Computed values

GGA-PBEsol predicts that MgPd2Sc3 in P4/mmm has a cell volume per atom of 19.0 Å³/atom.
r²SCAN gives Co2NiPdTe6 in R3 (remark: doubtful: it relaxed to a cell whose proportions differ from the given one's by over 8%) a density of states within about 0.4 eV of the Fermi energy of 0.606 states/eV per atom.